## monoclinic HfO2 (space group P21/c), Ba on Hf's site next to Ti on Hf's site, charge -3, spin 1/2, about C1 symmetry, nucleus: Hf with 7 O at 2.03 to 2.26 Å, 3.34 Å from the atom with the most spin
HSE06 hybrid DFT results
remark: hardly checked against measurements for such a metal; the isotropic part lacks core polarization
A_iso(¹⁷⁷Hf): 7.55 MHz
¹⁷⁷Hf anisotropic hyperfine parameter b (A∥ = a + 2b): 0.30 MHz